AlI adsorbed on Al/Ni-terminated NiAl(110) precovered with 10.7 O per nm², 0.94 nm² cell; rev-vdW-DF2 (remark: this method missed its lab check on clean surfaces; the surface itself rearranges); adsorbate binding energy (negative = attractive) -3.92 eV; change in E_ads with respect to the pristine surface (positive = less strongly bound) -1.50 eV
α-Al2O3 in R-3c, C on the O site neighboring C on the Al site, charge -3, atom: C with 1 C at 1.25 Å and 1 Al at 2.06 Å, part of the defect; HSE06 ΔSCF on r2SCAN geometries (remark: such values missed their lab check); C 1s core-level shift with respect to C_Al in the +1 charge state -9.54 eV
the reaction 5/2 AlH3(N(CH3)3)(g) + 1/2 [RuF5]2(g) → Ru(s) + 5/2 AlHF2(g) + 5/2 N(CH3)3(g) + 5/2 H2(g); optB88-vdW//rev-vdW-DF2 (remark: this method missed its lab check, putting depositions too far uphill); electronic energy of reaction -8.72 eV; free energy of reaction, ΔGr, at 200 °C and a partial pressure of 1 bar for each gas -12.01 eV; free energy of reaction, ΔGr, at 300 °C and a partial pressure of 1 bar for each gas -12.64 eV; free energy of reaction, ΔGr, at 400 °C and a partial pressure of 1 bar for each gas -13.26 eV
Y-Ta co-doped m-Hf0.5Zr0.5O2 (P21/c), 6.25 cat% Y and 6.25 cat% Ta, stress-free, one quasi-random Hf14Zr14Y2Ta2O64 cell; r2SCAN+rVV10 (remark: not checked against measurements); shortest pseudocubic lattice parameter 5.119 Å; bpc (apc ≤ bpc ≤ cpc) 5.215 Å; longest pseudocubic lattice constant 5.280 Å
non-crystalline TiO2 with 4.1 surface OH groups per square nanometer, aniline adsorbed, 1.46 nm² cell; r2SCAN+rVV10 (remark: not checked against measurements; one patch of a glass that a learned potential made); E_ads of the molecule (negative = bound) -1.30 eV
amorphous Si3N4 with 4.3 NH2 and 4.3 NH per nm², intact adsorbed Cl2, coverage 0.86 per nm²; r2SCAN on r2SCAN+rVV10 geometries (remark: one small patch, and a learned potential made the glass; the surface is metastable, as it has a lower form); adsorbate-induced vacuum level shift relative to the adsorbate-free surface 0.88 eV
Na2Si2O5 glass, reaction Na-O + H2O → Na-OH + H-O of one molecule with one Na-O bond, at one 2.33 Å bond picked as typical, with the attacked Na bonded to 5 O, and the leaving O to 1 Si and 3 Na at angles of 94°, 101° and 113° to the bond; rev-vdW-DF2 on r2SCAN+rVV10 geometries (remark: not checked against measurements; a learned potential made the glass; other bonds change too; the search is unsure in glasses with a metal); energy of the pre-reaction complex relative to the gas-phase molecule and the bare glass -0.63 eV
reaction Co(SiH3)(CO)(g) + e⁻ → Co(CO)⁺(g) + SiH3⁻(g) + e⁻; CCSD(T)//ωB97X-D3(BJ) (remark: not checked against measurements); thermodynamic threshold (T = 0 K) 8.23 eV
Co(Me-amd)2 adsorbed on Co/Si-terminated CoSi(100) precovered with 6.4 Cl per nm², 1.56 nm² cell, Me-amd: N,N'-dimethylacetamidinate; r2SCAN+rVV10//rev-vdW-DF2 (remark: the same calculation in rev-vdW-DF2 missed its lab check on clean surfaces; the energy of spin polarization is rev-vdW-DF2's; the slab's lower magnetic state isn't used; may be bound too weakly, as this method favours another spin; it binds differently on the clean surface); change in E_ads with respect to the pristine surface (positive = less strongly bound) 2.35 eV
cleavage of chlorine from surface-bound SiCl3I, with SiCl2I and Cl both staying adsorbed, on NbSi2(10-12) terminated by silicon; RPBE//rev-vdW-DF2 (remark: further bonds break past the saddle; the reactant is unbound in this method, so this means little); activation barrier relative to the adsorbed reactant 0.67 eV
near-interfacial V_O defect with one H atom added, a-HfO2 on a-InGaZn4O7, 0.6 Å into the amorphous InGaZn4O7 from interface 1; HISS (remark: one site in one model; a metastable level in HSE06; the passivant doesn't stay bonded at the defect; includes a wider rearrangement of the stack; its depth differs with its charge; the same calculation in HSE06 missed its lab check); (+2/+1) charge transition level above the VBM of amorphous InGaZn4O7 1.95 eV
amorphous multicomponent oxide with In, Ga and Zn cations in a mole ratio of 3:1:2, O atom (bonded to 1 In and 2 Ga at 1.84 to 2.12 Å), defect-free, quenched sample 6; DFT-r2SCAN (remark: such values missed their lab check; a learned potential made the glass); C_Q(¹⁷O) 5.17 MHz; EFG tensor asymmetry 0.36
aqueous cleavage of the Si-Si bond of Si(OH)3-SiH2CH3 (a cluster model of carbon-doped silicon) by OH⁻, 3 further explicit waters, etchant at 1 mol/L, associative path; PBE0-D3(BJ)/SMD//B3LYP-D4 (remark: this method missed its lab check; B3LYP-D4 and ωB97M-V disagree, so the saddle may be misplaced); effective activation Gibbs energy at 25 °C (maximum rise above the lowest preceding minimum, reactants included) 56.7 kJ mol⁻¹; base-10 logarithm of the per-bond Eyring rate in s⁻¹ at 25 °C and an etchant concentration of 1 mol L⁻¹ 2.9
polar orthorhombic Hf0.5Zr0.5O2 (space group Pca2_1) with 3.12% of the cations replaced by In and 3.12% by Ta, stress-free, one quasi-random Hf15Zr15InTaO64 cell, single domain, axis 1 the long one and 3 along the polarization as counted from fluorite; DFT-HSE06 (remark: not checked against measurements); elastic stiffness coefficient c11 (Voigt notation) 350 GPa; elastic stiffness coefficient c22 (Voigt notation) 409 GPa; elastic stiffness coefficient c33 (Voigt notation) 400 GPa; elastic stiffness coefficient c23 (Voigt notation) 131 GPa; elastic stiffness coefficient c13 (Voigt notation) 98 GPa; elastic stiffness coefficient c12 (Voigt notation) 135 GPa
the third transition state in the aqueous cleavage of the Hf-O bond of HfF3-OSi(OH)3 (a cluster model of a silicate of Hf) by H2O2 (keeping its O-O bond), 3 further explicit waters, etchant at 1 mol/L, a path on which the metal first binds the new group; at this point: Hf-O breaks; B3LYP-D4/C-PCM; length of the Hf–O bond to the leaving group 3.254 Å; magnitude of the imaginary wavenumber 48 cm^-1
RuOI⁻ formation by electron attachment to gas-phase RuOI2 with loss of a neutral iodine atom; CCSD(T)//ωB97X-D3(BJ) (remark: not checked against measurements; some of this molecule's thresholds have a large triples correction; a ground state's spin is unsure); thermodynamic threshold (T = 0 K) 0.01 eV
amorphous multicomponent oxide with In, Ga and Zn cations in a mole ratio of 3:1:1, Zn atom (bonded to 3 O; to 4 O without the defect; 2.79 Å from the defect) at an O vacancy (charge +2; the missing O was bonded to 2 In and 2 Zn; nearest metals In at 2.2 Å, In at 2.3 Å, Zn at 2.4 Å, Zn at 2.8 Å and Zn at 3.0 Å); LAK on r2SCAN geometries (remark: such values missed their lab check; a learned potential made the glass); ⁶⁷Zn quadrupolar coupling constant C_Q 50.7 MHz
interstitial O in amorphous In-Ga-Zn oxide (In:Ga:Zn = 3:2:1), at a site where it rests at charge 0 as a peroxide ion, with O bonded to In at 2.11 Å, In at 2.34 Å, In at 2.56 Å, and O bonded to In at 2.17 Å, In at 2.26 Å, In at 2.31 Å, Fermi level at the conduction band minimum, against ½O2; DFT-HSE06 (remark: a learned potential made the glass; not checked against measurements, and a related check on crystals missed; a single hole may be bound too weakly; one site in one model; includes a lasting rearrangement of the glass); E_form, charge state -1 0.49 eV
(110) IrSi surface in Pnma, outer planes as cut: Si/Si/Ir2/Si at depths of 0.0/0.4/0.9/1.4 Å, axes: 5.6 × 3.3 × 6.3 Å; optB88-vdW//rev-vdW-DF2 (remark: not checked against measurements); surface energy per unit area (at mid-range chemical potentials) 1.88 J m-2
rock salt AlN with Be on 12.5% of the cation sites and compensating vacancies on 4.17% of the N sites, stress-free, one quasi-random Al42Be6N46 cell; HSE06 on r2SCAN+rVV10 geometries (remark: not checked against measurements); ΔE_VBM with respect to the wurtzite phase (aligned at anion sites) 0.68 eV; CBO with respect to the wurtzite phase (anion-aligned, positive if higher than in wurtzite) -0.03 eV
gaseous PO(OMe), name: methoxooxophosphorus; binary-encounter-Bethe (BEB) theory on Hartree-Fock orbitals with an ωB97M-V threshold (remark: not checked against measurements); total electron impact ionisation cross-section at 12 eV 0.113 Å²; total electron impact ionisation cross-section at 15 eV 0.587 Å²; total electron impact ionisation cross-section at 20 eV 2.06 Å²; total electron impact ionisation cross-section at 30 eV 4.69 Å²; total electron impact ionisation cross-section at 50 eV 7.17 Å²; total electron impact ionisation cross-section at 70 eV 7.93 Å²
InGaZnO4 in the amorphous phase, O atom (bonded to 1 In, 1 Ga and 2 Zn; 3.12 Å from the defect) at interstitial H (charge -1; as H on metal; nearest metals Zn at 1.6 Å, Zn at 1.8 Å, In at 2.7 Å, In at 2.7 Å and Zn at 3.2 Å); DFT-r2SCAN (remark: not checked against measurements; a learned potential made the glass; usually not the lowest form at this charge; includes a lasting rearrangement of the glass; without the cell's charged background, about 0.2 eV higher per unit of positive charge; with the core hole its sign may differ); O 1s BE shift (initial state only) vs. mean O BE of the defect-free film -0.01 eV; initial-state O 1s core-level binding energy shift relative to the same atom in the defect-free structure -0.04 eV
hydroxylated bixbyite In2O3(111), with 3.4 bridging OH per nm², reaction OH* + CF3COOH → O2CCF3* + H2O (surface group's replacement), 1.78 nm² cell; rev-vdW-DF2//r2SCAN+rVV10 (remark: not checked against measurements; the product isn't quite the equation's); energy of the separated products relative to the separated reactants -0.77 eV; reaction energy from separated reactants to adsorbed products, before desorption -1.58 eV; product desorption energy 0.81 eV
HfO2 in Pca21, Si on Hf's site, charge +1, spin 1/2, about C1 symmetry; PBEsol on HSE06 geometries (remark: the electron may be partly the host's own); net unpaired spin on all hafnium atoms combined -0.01 electrons; net unpaired spin on all oxygen atoms combined 1.02 electrons; net unpaired spin on all silicon atoms combined -0.01 electrons
Hf0.5Zr0.5O2 with the tetragonal P42/nmc structure, clamped to the polar phase's (101) plane at +3% biaxial strain, in its own lowest orientation, one quasi-random Hf16Zr16O64 cell; r2SCAN+rVV10 (remark: the tetragonal cell is distorted, and is tetragonal only on average); effective number of nearest neighbors of Hf 6.3; average length of bonds to Hf 2.122 Å; effective number of nearest neighbors of Zr 6.5; average length of bonds to Zr 2.145 Å; effective number of nearest neighbors of O 3.3; average length of bonds to O 2.138 Å
amorphous multicomponent oxide with In, Ga and Zn cations in a mole ratio of 10:1:1, In atom (bonded to 6 O; 3.84 Å from the defect) at an O vacancy (charge +2; the missing O was bonded to 3 In and 1 Zn; nearest metals Zn at 2.3 Å, In at 2.3 Å, In at 2.4 Å, In at 2.7 Å and Zn at 3.1 Å); LAK on r2SCAN geometries (remark: such values missed their lab check, which had only other elements; a learned potential made the glass); quadrupole coupling constant C_Q of ¹¹⁵In -245 MHz
diamond (C), S substitutional, neutral; HSE06 (partly with r2SCAN force constants) + T-matrix (remark: not checked against measurements; from a small supercell, whose images affect the defect strongly; the force constants are rough); ν_res for phonon scattering 9.3 THz
amorphous Ga-Zn oxide (Ga:Zn = 2:1), Ga atom (bonded to 4 O and 1 H; to 5 O without the defect; 1.83 Å from the defect) at an O vacancy holding two H (charge +2; as one H on metal and a hydroxyl; the missing O was bonded to 3 Ga; nearest metals Ga at 1.6 Å, Ga at 2.0 Å, Ga at 2.3 Å, Zn at 3.1 Å and Ga at 3.2 Å); DFT-r2SCAN (remark: such values missed their lab check; a learned potential made the glass); ⁷¹Ga quadrupolar coupling constant C_Q 21.9 MHz; EFG tensor asymmetry 0.14
Ga-substituted wurtzite Al0.75Sc0.25N (16.7% cation-site substitution), (0001) film at -1% biaxial strain, one quasi-random Al28Sc12Ga8N48 cell; r2SCAN+rVV10 (remark: this method missed its lab check); kt² 9.4 %
the reaction SiBr3CH3* → SiBr3* + CH3* on Si-terminated TaSi2(10-12); harmonic transition-state theory on optB88-vdW//rev-vdW-DF2 (remark: the same calculation in rev-vdW-DF2 missed its lab check on barriers; only an estimate, as no saddle converged; further bonds break past the saddle); log10 of the forward rate constant in s⁻¹ at 200 °C -2.3; log10 of the forward rate constant in s⁻¹ at 300 °C 0.5; log10 of the forward rate constant in s⁻¹ at 400 °C 2.4; log10(k_rev/s⁻¹) at 300 °C, per site at unit coverages -3.8; log10 of the reaction probability per gas-surface collision at 300 °C -11.3
clean Pt(111), one impact of a neutral 4 eV Xe atom, incident at 45° from the normal, on a line that passes 0.97 Å from Pt at the top and 1.34 Å from Pt at the top, slab at 0 K, depths below the host's highest atom, negative above it; r2SCAN molecular dynamics (remark: one trajectory, not a mean); shortest projectile–atom distance in the 166.8 fs snapshot 2.40 Å; shortest projectile–atom distance in the 172.8 fs snapshot 2.41 Å; shortest projectile–atom distance in the 244.8 fs snapshot 3.25 Å; shortest projectile–atom distance in the 280.8 fs snapshot 3.55 Å; shortest projectile–atom distance in the 316.8 fs snapshot 3.83 Å; shortest projectile–atom distance in the 388.8 fs snapshot 4.68 Å
CH2CCH2 adsorbate on a Mo/Si-terminated (110) slab of tetragonal MoSi2; optB88-vdW//rev-vdW-DF2 (remark: the same calculation in rev-vdW-DF2 missed its lab check); adsorbate binding energy (negative = attractive) -2.32 eV; ΔE_form (ref. CH4(g) and H2(g)) 2.32 eV